First-principles data

ωB97X-D3(BJ) run on gaseous W(CO)4(NCMe)⁻, doublet, anion of: (acetonitrile)tetracarbonyltungsten finished: largest C–W–N bond angle = 172 deg